Computed values

Q: What does HSE06 hybrid DFT give for AgAsF6 [R-3m]?
A: The calculated smallest valence-to-conduction band separation at the same k-point is 4.82 eV.

Q: What does r2SCAN meta-GGA give for LaF4 [P-6]?
A: The volume is 14.1 Å^3/atom.

Q: What does r2SCAN meta-GGA give for NaAgO [I4/mmm]?
A: The enthalpy of formation is -0.90 eV/atom.

Q: What does r2SCAN meta-GGA give for Y2UO5 [R-3m]?
A: The volume is 13.6 Å^3/atom.

Q: What does HSE06 hybrid DFT give for LaMoN3 [Pbcm]?
A: The calculated Eg is 2.04 eV.

Q: What does r2SCAN meta-GGA give for AgPb2ReO6 [P-1]?
A: The net magnetization is 0.00 Bohr magnetons per atom.

Task: estimate the r²SCAN+U result for RbAgFeF6 [P4/nmm].
Answer: calculated density 4.09 g cm⁻³ and energy relative to competing phases 35 meV atom⁻¹

Q: What does r2SCAN meta-GGA give for LiIrB [Pnma]?
A: The calculated density is 10.41 g cm⁻³, the energy relative to competing phases is 157 meV atom⁻¹, the cohesion energy is 5.38 eV/atom and the density of states at the Fermi level is 0.26 per eV per atom.

Measurements on HoGa3 (δ, β-PuAl3 type, P63/mmc) find a density of 8.26 g/cm³ (X-ray diffraction).
Task: estimate the r2SCAN meta-GGA result for HoGa3 [R-3m].
Answer: calculated density 8.31 g cm⁻³, energy relative to competing phases 12 meV atom⁻¹ and density of states at the Fermi level 0.33 per eV per atom

Task: estimate the HSE06 hybrid DFT result for ReP4 [Pbca].
Answer: calculated Eg 1.43 eV

Q: What does DFT (PBE) give for CsBiS2 [R-3m]?
A: The calculated density is 5.39 g cm⁻³, the energy relative to competing phases is -16 meV atom⁻¹ and the cohesion energy is 3.11 eV/atom.

Task: estimate the HSE06 hybrid DFT result for RbLuF4 [Cmcm].
Answer: volume 20.2 Å^3/atom

Q: What does r²SCAN+rVV10 give for In2TeS [R3m]?
A: The calculated density is 5.11 g cm⁻³, the energy relative to competing phases is 41 meV atom⁻¹ and the cohesion energy is 3.25 eV/atom.

Q: What does r²SCAN+D3 give for LiI·6H2O [R-3]?
A: The volume is 10.0 Å^3/atom.

Task: estimate the the RPA on the volume (on PBEsol's orbitals) result for LiLaTe2 [R-3m].
Answer: V_RPA 30.92 Å^3/atom

As measured, MnAs (P63/mmc) has a formation enthalpy of -59 kJ/mol (single crystal, 298.15 K).
Q: What does HSE06 hybrid DFT give for MnAs [Fm-3m]?
A: The enthalpy of formation is -0.38 eV/atom.

Task: estimate the HSE06 hybrid DFT result for K2Cu2TiSe4 [P222].
Answer: calculated Eg 1.75 eV

Task: estimate the r2SCAN meta-GGA result for Ti6Ni8Be15 [Fm-3m].
Answer: volume 10.2 Å^3/atom

Q: What does r2SCAN meta-GGA give for Ni7Te4 [P-4m2]?
A: The calculated Eg is 0.00 eV.

Task: estimate the r2SCAN meta-GGA result for Cs4K2(O2)3 [Immm].
Answer: energy relative to competing phases 16 meV atom⁻¹

In the lab, CaMg(CO3)2 (R-3) shows a density of 2.9 g/cm³ (dolomite, specific gravity).
Task: estimate the r2SCAN meta-GGA result for dolomite CaMg(CO3)2 [R-3].
Answer: calculated density 2.88 g cm⁻³, energy relative to competing phases -6 meV atom⁻¹ and cohesion energy 5.93 eV/atom

Task: estimate the r²SCAN+U result for MnPt3O4 [Cmmm].
Answer: net magnetization 0.00 Bohr magnetons per atom

Task: estimate the r2SCAN meta-GGA result for Mg3Zr5Cu2Cd2 [F-43m] (non-spin-polarized).
Answer: volume 20.8 Å^3/atom

Q: What does r2SCAN meta-GGA give for Gd2MgGe2 [P4/mbm]?
A: The net magnetization is 0.00 Bohr magnetons per atom.